DFT results

Task: estimate the r2SCAN meta-GGA result for neutral V_Sb (site 2 of 3) in GaBPSb (space group Cm) (24-atom host supercell).
Answer: density of states within about 0.4 eV of the Fermi level 0.153 states/eV per atom

Q: What does r2SCAN meta-GGA give for Li_Pd in LaPt4Pd (space group P-6m2) (1 in every 6 substituted)?
A: The density of states within about 0.4 eV of the Fermi level is 0.606 states/eV per atom.

Task: estimate the WC result for the (100) face of SrZnRhSn2 (space group P4/nmm) (slab thickness = 9.1 Å) (remark: doubtful: it includes the strain energy of another functional's geometry).
Answer: surface energy 0.97 J/m²

Q: What does AM05 give for Ti_Sc (14-fold site) in Mg4Sc3Ag (space group P4/mmm) (1 in every 12 substituted) (remark: doubtful: it includes the strain energy of another functional's geometry)?
A: The substitution energy is 0.77 eV.

Task: estimate the r2SCAN meta-GGA result for the (10-10) face of V2Fe3Si (space group P63/mmc) (slab thickness = 8.0 Å) (remark: doubtful).
Answer: mean distance to the nearest neighbour 2.412 Å, distance between the film's outermost nuclei 7.139 Å and shortest distance between two atoms 2.232 Å

Task: estimate the PET-OMAD-S (machine-learned potential) result for MgAg3Ga3 (space group R-3m).
Answer: lowest optical phonon at the zone centre (negative if imaginary) 23.26 cm⁻¹

Q: What does HSE12 give for Hf2ZrSnS8 (space group C2/m)?
A: The theoretical band gap is 1.80 eV.

Q: What does DFT (PBEsol) give for the (100) face of LaPtGa2Al (space group Imm2) (slab thickness = 12.8 Å)?
A: The theoretical band gap is 0.00 eV.

Q: What does r²SCAN+D3(BJ)-ATM+SOC give for the (100) face of Sr2TeH2 (space group I4/mmm) (slab thickness = 6.2 Å) (remark: doubtful: it includes the strain energy of another functional's geometry)?
A: The surface energy is 1.11 J/m².

Task: estimate the r2SCAN meta-GGA result for In_Pt in Pt2Al3 (space group P-3m1) (5.56% In-doped).
Answer: density of states within about 0.4 eV of the Fermi level 0.150 states/eV per atom

Task: estimate the HSE06 hybrid DFT result for PbAl2S4 (space group P4/nbm).
Answer: density 3.974 g/cm³, mean distance to the nearest neighbour 2.378 Å, lattice constant a 7.420 Å, lattice constant c 5.912 Å and mean distance from Pb to its 8 nearest neighbours 3.138 Å
As measured, PbAl2S4 (tetragonal) has a density of 4.17 g/cm³ (directly measured, not X-ray).

Q: What does DD-r²SCANH give for neutral V_Se in CuIn5S4Se4 (space group P-42m) (28-atom host supercell)?
A: The theoretical widest gap near the Fermi level is 1.500 eV and the theoretical gap between filled and empty levels is 1.500 eV.
Measurements on CuIn5S4Se4 (phase not stated) find a band gap of 1.3 eV (film, spray pyrolysis).

Task: estimate the r2SCAN meta-GGA result for Ca3CdO2S2 (space group Pmm2) (remark: doubtful: the cell and its end members may not have kept one structure).
Answer: energy of mixing from Ca2OS and Cd2OS in the Pmmn structure -16.03 meV/atom

Task: estimate the r²SCAN+rVV10 result for the (001) face of NbNiAs (space group Pnma) (slab thickness = 14.4 Å).
Answer: surface energy 2.14 J/m²

Task: estimate the WC result for the (10-10) surface of HfNiAuAl (space group P-3m1) (11.0 Å film) (remark: doubtful: it includes the strain energy of another functional's geometry).
Answer: surface energy 2.48 J/m²

Task: estimate the DFT (PBEsol) result for Ag_Ti in Ti4O5 (space group I4/m) (1 in every 16 substituted).
Answer: density of states within about 0.4 eV of the Fermi level 0.381 states/eV per atom

Task: estimate the DFT (PBEsol) result for the (110) surface of ScTiIrNi (space group F-43m) (10.9 Å film).
Answer: density of states within about 0.2 eV of the Fermi level 0.808 states/eV per atom

Q: What does r2SCAN meta-GGA give for Cl_Se in ordered ScSe0.8S0.2 (space group I4/m) (1 in every 12 substituted)?
A: The substitution energy is 1.04 eV.

Task: estimate the DFT-LDA result for PtSSe (space group Cm).
Answer: density of states within about 0.4 eV of the Fermi level 0.157 states/eV per atom

Task: estimate the PET-OMat-S (machine-learned potential) result for Sr2Ba3CaN2Sb2 (space group Fmmm).
Answer: bulk modulus 41 GPa

Q: What does DFT (PBEsol) give for CrCu7 (space group Fm-3m)?
A: The lattice constant a is 7.213 Å.

Q: What does r²SCAN+rVV10 give for the (010) face of Mo2AsS2 (space group P21/m) (slab thickness = 6.3 Å)?
A: The work function is 4.92 eV.

Q: What does DFT (PBEsol) give for YTi2Co2 (space group I4/mmm)?
A: The bulk modulus is 131 GPa.

Q: What does GAM give for Zn_Ni in Ni3CuS8 (space group R-3) (1 in every 6 substituted) (remark: doubtful: it includes the strain energy of another functional's geometry)?
A: The substitution energy is -1.01 eV.